Relaxed structures from a DFT study of H2 adsorbed on hydroxylated bixbyite Y2O3(111), with 3.1 bridging OH per nm²

They can include metastable forms and reference structures, such as a clean host or a free molecule. Learned potentials proposed many of the starting structures, and made any amorphous part.

A slab (H14O78Y48), relaxed in r2SCAN+rVV10 with the first 49 atoms held:
140
Lattice="14.9658 0 0 -7.4829 12.9608 0 0 0 28" pbc="T T F"
H -1.825 3.313 5.002
H 5.525 9.718 5.001
H -3.696 12.884 5
H 0.259 6.599 5.153
H -1.896 9.438 5.152
H 1.629 9.884 5.155
O -1.912 3.443 5.949
O 5.454 9.578 5.948
O -3.539 12.895 5.947
O 0.044 6.606 6.089
O -1.782 9.615 6.089
O 1.737 9.692 6.09
O 3.625 6.319 6.573
O -3.821 6.657 6.573
O 0.195 12.936 6.573
O 10.947 0.073 6.771
O 9.253 3.142 6.771
O 2.075 3.438 6.77
O 5.58 3.372 6.772
O 7.615 6.438 6.772
O 9.425 9.44 6.77
Y -1.958 5.545 7.085
Y 3.656 8.487 7.086
Y -1.699 11.879 7.085
Y 3.739 2.058 7.239
Y 7.326 2.067 7.162
Y 11.31 2.204 7.24
Y 9.509 5.306 7.162
Y 5.612 5.577 7.162
Y 7.397 8.688 7.24
Y 1.765 5.472 7.426
Y -0.001 8.637 7.362
Y -3.624 8.691 7.426
Y 1.857 11.748 7.427
Y 0.221 2.395 7.503
Y -5.519 11.567 7.505
Y 5.295 11.95 7.504
O 1.839 0.818 7.775
O 13.335 1.179 7.775
O 7.274 10.954 7.776
O 5.481 0.798 8.087
O 11.531 4.343 8.086
O -0.264 4.528 8.118
O 5.435 7.81 8.087
O 3.69 10.464 8.118
O -3.429 10.92 8.118
O -1.657 7.545 8.301
O 1.773 7.75 8.301
O -0.12 10.617 8.302
O 7.571 2.314 9.308
O 5.701 5.242 9.308
O 9.173 5.394 9.307
O 11.026 1.927 9.477
O 3.64 2.443 9.478
O 7.78 8.581 9.477
O 2.044 5.157 9.643
O -4.038 8.607 9.643
O 1.991 12.15 9.643
O 0.229 2.147 9.733
O -5.735 11.684 9.735
O 5.506 12.081 9.733
Y 2.102 0.945 10.113
Y 13.094 1.343 10.111
Y 7.253 10.663 10.112
Y 5.616 1.343 10.188
Y 10.993 4.189 10.188
Y 5.837 7.421 10.189
Y 0.004 4.32 10.324
Y -3.74 10.79 10.326
Y 3.735 10.801 10.323
Y 7.482 4.317 10.359
Y 9.13 1.216 10.485
Y 3.971 4.442 10.488
Y 1.874 7.293 10.536
Y 9.345 7.294 10.485
Y -2.104 7.685 10.537
Y 0.226 10.936 10.534
O -0.226 6.485 10.911
O 1.975 9.519 10.909
O -1.75 9.905 10.908
O 4.027 0.021 11.012
O 12.931 3.47 11.009
O 5.491 9.459 11.009
O 7.185 0.063 11.187
O 11.317 6.189 11.188
O 3.942 6.703 11.189
O 5.784 3.23 11.393
O 9.273 3.391 11.392
O 7.387 6.33 11.392
O 13.184 0.864 12.35
O 7.621 10.98 12.35
O 1.644 1.105 12.351
O 0.272 4.12 12.531
O -4.042 10.657 12.537
O 3.773 11.133 12.53
O 9.535 0.828 12.584
O 3.434 4.286 12.586
O 9.476 7.838 12.58
O 0.2 10.653 12.846
O 1.636 7.465 12.856
O -1.839 7.805 12.86
Y -0.208 6.238 13.148
Y 2.178 9.66 13.146
Y -1.964 10.015 13.15
Y -1.761 3.156 13.216
Y 5.626 9.854 13.215
Y -3.865 12.9 13.218
Y 7.483 12.957 13.287
Y 3.651 6.431 13.424
Y -3.743 6.576 13.426
Y 0.087 12.91 13.419
Y 9.355 3.052 13.543
Y 5.449 3.33 13.544
Y 7.641 6.572 13.543
Y 11.318 0.145 13.572
Y 1.951 3.081 13.572
Y 9.178 9.72 13.573
O 7.348 2.193 13.923
O -2.067 5.194 13.875
O 9.389 5.262 13.923
O 5.706 5.498 13.925
O 4.011 8.571 13.875
O -1.944 12.147 13.89
O 3.812 1.967 14.096
O 11.353 2.312 14.097
O 7.28 8.671 14.094
O -0.048 2.03 14.563
O 5.744 11.9 14.563
O -5.697 11.981 14.563
O 1.88 5.213 14.7
O -3.947 8.688 14.711
O 2.02 11.981 14.7
H -0.281 2.041 15.495
H 5.852 11.692 15.495
H -5.575 12.177 15.496
H 1.795 5.338 15.649
H 1.958 11.846 15.649
H -3.775 8.715 15.655
H -1.183 10.341 15.671
H -1.144 9.598 15.772

A slab (H14O78Y48), relaxed in r2SCAN+rVV10 with the first 49 atoms held:
140
Lattice="14.9658 0 0 -7.4829 12.9608 0 0 0 28" pbc="T T F"
H -1.825 3.313 5.002
H 5.525 9.718 5.001
H -3.696 12.884 5
H 0.259 6.599 5.153
H -1.896 9.438 5.152
H 1.629 9.884 5.155
O -1.912 3.443 5.949
O 5.454 9.578 5.948
O -3.539 12.895 5.947
O 0.044 6.606 6.089
O -1.782 9.615 6.089
O 1.737 9.692 6.09
O 3.625 6.319 6.573
O -3.821 6.657 6.573
O 0.195 12.936 6.573
O 10.947 0.073 6.771
O 9.253 3.142 6.771
O 2.075 3.438 6.77
O 5.58 3.372 6.772
O 7.615 6.438 6.772
O 9.425 9.44 6.77
Y -1.958 5.545 7.085
Y 3.656 8.487 7.086
Y -1.699 11.879 7.085
Y 3.739 2.058 7.239
Y 7.326 2.067 7.162
Y 11.31 2.204 7.24
Y 9.509 5.306 7.162
Y 5.612 5.577 7.162
Y 7.397 8.688 7.24
Y 1.765 5.472 7.426
Y -0.001 8.637 7.362
Y -3.624 8.691 7.426
Y 1.857 11.748 7.427
Y 0.221 2.395 7.503
Y -5.519 11.567 7.505
Y 5.295 11.95 7.504
O 1.839 0.818 7.775
O 13.335 1.179 7.775
O 7.274 10.954 7.776
O 5.481 0.798 8.087
O 11.531 4.343 8.086
O -0.264 4.528 8.118
O 5.435 7.81 8.087
O 3.69 10.464 8.118
O -3.429 10.92 8.118
O -1.657 7.545 8.301
O 1.773 7.75 8.301
O -0.12 10.617 8.302
O 7.572 2.313 9.308
O 5.703 5.242 9.308
O 9.173 5.395 9.308
O 11.025 1.926 9.478
O 3.64 2.444 9.477
O 7.781 8.581 9.478
O 2.045 5.157 9.643
O -4.038 8.606 9.643
O 1.991 12.149 9.645
O 0.229 2.148 9.732
O -5.736 11.684 9.734
O 5.505 12.08 9.733
Y 2.101 0.945 10.111
Y 13.094 1.343 10.111
Y 7.253 10.663 10.112
Y 5.617 1.341 10.189
Y 10.991 4.188 10.19
Y 5.839 7.42 10.189
Y 0.005 4.321 10.323
Y -3.742 10.791 10.323
Y 3.735 10.8 10.324
Y 7.484 4.316 10.362
Y 9.13 1.216 10.49
Y 3.972 4.442 10.486
Y 1.876 7.293 10.536
Y 9.346 7.294 10.487
Y -2.103 7.684 10.536
Y 0.225 10.935 10.536
O -0.224 6.486 10.91
O 1.975 9.519 10.91
O -1.753 9.907 10.911
O 4.025 0.022 11.009
O 12.931 3.47 11.007
O 5.491 9.458 11.009
O 7.185 0.059 11.189
O 11.318 6.189 11.188
O 3.944 6.703 11.188
O 5.784 3.23 11.391
O 9.273 3.39 11.396
O 7.389 6.331 11.393
O 13.184 0.864 12.348
O 1.642 1.106 12.349
O 7.622 10.979 12.35
O 0.273 4.121 12.529
O -4.05 10.659 12.53
O 3.775 11.132 12.531
O 9.532 0.828 12.589
O 3.434 4.286 12.584
O 9.48 7.838 12.585
O 1.639 7.463 12.855
O -1.837 7.804 12.855
O 0.196 10.643 12.856
Y -0.206 6.239 13.147
Y 2.179 9.658 13.147
Y -1.976 10.014 13.148
Y -1.759 3.156 13.213
Y 5.627 9.853 13.216
Y -3.868 12.902 13.216
Y 7.482 12.957 13.286
Y 3.653 6.43 13.424
Y -3.738 6.576 13.423
Y 0.082 12.903 13.424
Y 5.447 3.329 13.541
Y 7.644 6.571 13.544
Y 11.318 0.144 13.571
Y 9.354 3.049 13.555
Y 1.951 3.082 13.571
Y 9.178 9.724 13.572
O 7.339 2.188 13.923
O -2.065 5.195 13.875
O 9.393 5.264 13.923
O 5.709 5.497 13.925
O 4.013 8.57 13.875
O -1.951 12.145 13.877
O 3.809 1.967 14.097
O 11.359 2.312 14.094
O 7.283 8.671 14.096
O -0.048 2.03 14.562
O 5.745 11.899 14.562
O -5.699 11.982 14.562
O 1.882 5.212 14.7
O -3.906 8.72 14.699
O 2.025 11.983 14.702
H -0.28 2.041 15.494
H 5.853 11.691 15.494
H -5.572 12.178 15.494
H 1.796 5.338 15.648
H -3.754 8.732 15.647
H 1.96 11.845 15.651
H 8.802 2.697 16.193
H 9.53 2.84 16.286

A slab (H14O78Y48), relaxed in r2SCAN+rVV10 with the first 49 atoms held:
140
Lattice="14.9658 0 0 -7.4829 12.9608 0 0 0 28" pbc="T T F"
H -1.825 3.313 5.002
H 5.525 9.718 5.001
H -3.696 12.884 5
H 0.259 6.599 5.153
H -1.896 9.438 5.152
H 1.629 9.884 5.155
O -1.912 3.443 5.949
O 5.454 9.578 5.948
O -3.539 12.895 5.947
O 0.044 6.606 6.089
O -1.782 9.615 6.089
O 1.737 9.692 6.09
O 3.625 6.319 6.573
O -3.821 6.657 6.573
O 0.195 12.936 6.573
O 10.947 0.073 6.771
O 9.253 3.142 6.771
O 2.075 3.438 6.77
O 5.58 3.372 6.772
O 7.615 6.438 6.772
O 9.425 9.44 6.77
Y -1.958 5.545 7.085
Y 3.656 8.487 7.086
Y -1.699 11.879 7.085
Y 3.739 2.058 7.239
Y 7.326 2.067 7.162
Y 11.31 2.204 7.24
Y 9.509 5.306 7.162
Y 5.612 5.577 7.162
Y 7.397 8.688 7.24
Y 1.765 5.472 7.426
Y -0.001 8.637 7.362
Y -3.624 8.691 7.426
Y 1.857 11.748 7.427
Y 0.221 2.395 7.503
Y -5.519 11.567 7.505
Y 5.295 11.95 7.504
O 1.839 0.818 7.775
O 13.335 1.179 7.775
O 7.274 10.954 7.776
O 5.481 0.798 8.087
O 11.531 4.343 8.086
O -0.264 4.528 8.118
O 5.435 7.81 8.087
O 3.69 10.464 8.118
O -3.429 10.92 8.118
O -1.657 7.545 8.301
O 1.773 7.75 8.301
O -0.12 10.617 8.302
O 7.572 2.313 9.308
O 5.703 5.242 9.308
O 9.173 5.395 9.308
O 11.025 1.926 9.478
O 3.64 2.444 9.477
O 7.781 8.581 9.478
O 2.045 5.157 9.643
O -4.038 8.606 9.644
O 1.991 12.149 9.645
O 0.229 2.148 9.733
O -5.736 11.684 9.734
O 5.505 12.08 9.733
Y 2.101 0.946 10.111
Y 13.094 1.343 10.11
Y 7.253 10.663 10.112
Y 5.617 1.341 10.189
Y 10.991 4.188 10.19
Y 5.839 7.42 10.189
Y 0.005 4.321 10.323
Y -3.742 10.791 10.323
Y 3.735 10.8 10.323
Y 7.484 4.316 10.361
Y 9.13 1.216 10.49
Y 3.972 4.442 10.486
Y 1.876 7.292 10.536
Y 9.346 7.294 10.487
Y -2.104 7.684 10.536
Y 0.225 10.935 10.536
O -0.224 6.486 10.91
O 1.975 9.519 10.91
O -1.752 9.907 10.911
O 4.025 0.022 11.009
O 12.931 3.47 11.007
O 5.491 9.458 11.009
O 7.186 0.059 11.189
O 11.318 6.189 11.188
O 3.944 6.703 11.189
O 5.783 3.23 11.391
O 9.273 3.39 11.396
O 7.389 6.331 11.393
O 13.184 0.864 12.348
O 1.642 1.106 12.349
O 7.622 10.979 12.35
O 0.273 4.121 12.529
O -4.049 10.659 12.53
O 3.774 11.132 12.531
O 9.533 0.828 12.589
O 3.434 4.286 12.585
O 9.48 7.838 12.585
O 1.639 7.463 12.855
O -1.837 7.804 12.855
O 0.196 10.643 12.857
Y -0.207 6.239 13.147
Y 2.179 9.657 13.146
Y -1.975 10.014 13.148
Y -1.759 3.156 13.213
Y 5.627 9.853 13.216
Y -3.868 12.902 13.216
Y 7.483 12.957 13.286
Y 3.653 6.43 13.424
Y -3.739 6.576 13.423
Y 0.082 12.904 13.424
Y 5.447 3.329 13.541
Y 7.643 6.571 13.544
Y 11.318 0.144 13.571
Y 9.354 3.048 13.555
Y 1.951 3.082 13.572
Y 9.178 9.724 13.572
O 7.339 2.188 13.921
O -2.065 5.194 13.876
O 9.392 5.263 13.923
O 5.708 5.497 13.925
O 4.013 8.57 13.875
O -1.95 12.145 13.876
O 3.809 1.967 14.097
O 11.359 2.312 14.095
O 7.283 8.671 14.096
O -0.048 2.03 14.562
O 5.745 11.899 14.562
O -5.699 11.982 14.562
O 1.882 5.212 14.7
O -3.907 8.72 14.699
O 2.024 11.987 14.703
H -0.281 2.041 15.493
H 5.853 11.691 15.494
H -5.572 12.178 15.494
H 1.796 5.338 15.648
H -3.755 8.732 15.648
H 1.959 11.846 15.652
H 8.91 2.697 16.232
H 9.656 2.764 16.243

A slab (H14O78Y48), relaxed in r2SCAN+rVV10 with the first 49 atoms held:
140
Lattice="14.9658 0 0 -7.4829 12.9608 0 0 0 28" pbc="T T F"
H -1.825 3.313 5.002
H 5.525 9.718 5.001
H -3.696 12.884 5
H 0.259 6.599 5.153
H -1.896 9.438 5.152
H 1.629 9.884 5.155
O -1.912 3.443 5.949
O 5.454 9.578 5.948
O -3.539 12.895 5.947
O 0.044 6.606 6.089
O -1.782 9.615 6.089
O 1.737 9.692 6.09
O 3.625 6.319 6.573
O -3.821 6.657 6.573
O 0.195 12.936 6.573
O 10.947 0.073 6.771
O 9.253 3.142 6.771
O 2.075 3.438 6.77
O 5.58 3.372 6.772
O 7.615 6.438 6.772
O 9.425 9.44 6.77
Y -1.958 5.545 7.085
Y 3.656 8.487 7.086
Y -1.699 11.879 7.085
Y 3.739 2.058 7.239
Y 7.326 2.067 7.162
Y 11.31 2.204 7.24
Y 9.509 5.306 7.162
Y 5.612 5.577 7.162
Y 7.397 8.688 7.24
Y 1.765 5.472 7.426
Y -0.001 8.637 7.362
Y -3.624 8.691 7.426
Y 1.857 11.748 7.427
Y 0.221 2.395 7.503
Y -5.519 11.567 7.505
Y 5.295 11.95 7.504
O 1.839 0.818 7.775
O 13.335 1.179 7.775
O 7.274 10.954 7.776
O 5.481 0.798 8.087
O 11.531 4.343 8.086
O -0.264 4.528 8.118
O 5.435 7.81 8.087
O 3.69 10.464 8.118
O -3.429 10.92 8.118
O -1.657 7.545 8.301
O 1.773 7.75 8.301
O -0.12 10.617 8.302
O 7.572 2.313 9.308
O 5.704 5.241 9.308
O 9.174 5.395 9.308
O 11.026 1.926 9.478
O 3.641 2.443 9.477
O 7.781 8.581 9.478
O 2.045 5.156 9.643
O -4.038 8.606 9.643
O 1.991 12.148 9.644
O 0.229 2.148 9.733
O -5.737 11.684 9.734
O 5.505 12.08 9.734
Y 2.101 0.946 10.111
Y 13.094 1.343 10.111
Y 7.252 10.663 10.113
Y 5.617 1.341 10.189
Y 10.992 4.188 10.188
Y 5.84 7.42 10.188
Y 0.005 4.322 10.325
Y -3.742 10.791 10.323
Y 3.734 10.799 10.324
Y 7.483 4.316 10.36
Y 9.13 1.214 10.488
Y 3.973 4.441 10.486
Y 1.878 7.291 10.536
Y 9.346 7.294 10.487
Y -2.104 7.684 10.535
Y 0.225 10.934 10.537
O -0.225 6.486 10.91
O 1.974 9.519 10.91
O -1.753 9.907 10.91
O 4.025 0.022 11.009
O 12.931 3.47 11.009
O 5.491 9.457 11.01
O 7.186 0.059 11.189
O 11.317 6.188 11.188
O 3.948 6.701 11.186
O 5.785 3.228 11.393
O 9.274 3.39 11.393
O 7.391 6.33 11.393
O 13.183 0.864 12.35
O 1.642 1.107 12.35
O 7.62 10.98 12.351
O 0.273 4.124 12.533
O -4.05 10.66 12.53
O 3.772 11.129 12.532
O 9.533 0.826 12.586
O 3.435 4.285 12.585
O 9.479 7.838 12.586
O 1.647 7.455 12.846
O -1.839 7.805 12.853
O 0.195 10.643 12.854
Y 2.176 9.655 13.149
Y -1.976 10.015 13.147
Y -1.761 3.157 13.216
Y -0.207 6.244 13.15
Y 5.624 9.852 13.217
Y -3.868 12.903 13.216
Y 7.482 12.958 13.287
Y 3.658 6.428 13.42
Y -3.739 6.577 13.423
Y 0.084 12.904 13.424
Y 9.355 3.05 13.544
Y 5.451 3.327 13.544
Y 7.644 6.571 13.544
Y 11.317 0.144 13.572
Y 1.952 3.083 13.571
Y 9.177 9.725 13.572
O 7.348 2.19 13.925
O -2.066 5.196 13.875
O 9.392 5.263 13.925
O 5.711 5.495 13.923
O 4.009 8.569 13.881
O -1.95 12.146 13.876
O 3.81 1.967 14.097
O 11.354 2.311 14.096
O 7.283 8.671 14.096
O -0.048 2.031 14.563
O 5.745 11.899 14.563
O -5.699 11.982 14.563
O 1.888 5.218 14.705
O -3.905 8.722 14.7
O 2.022 11.979 14.7
H 0.902 7.859 15.436
H -0.282 2.042 15.494
H 5.851 11.692 15.495
H -5.573 12.179 15.495
H -3.757 8.732 15.649
H 1.955 11.836 15.648
H 1.808 5.32 15.657
H 0.326 8.211 15.757
